crystal, space group, system, method, remark, result
HgBeSe₂, "Pna2₁, no. 33", "Se-site Br, site 4a at 0.05 0.6 0.67, in the growth that favours it most", r2SCAN with HSE06 band edges, further charges may be stable, formation energy with Fermi level in mid gap 0.42 eV
CaLaPS(10-17) surface, "R3m, no. 160", "terminated by a half layer of S, with La beneath, from the bulk band edges", r2SCAN+rVV10, -, electron affinity 3.39 eV
alpha-BaZr(PO₄)₂(101) surface, -, "O-terminated, with O and 2 O beneath, from the bulk band edges", HSE06, -, ionization energy 8.60 eV
KDyS₂, "R-3m, no. 166", missing S atom, r2SCAN+rVV10 with HSE06 band edges, further charges may be stable, emission width at 300 K (hole capture at charge +1) 0.49 eV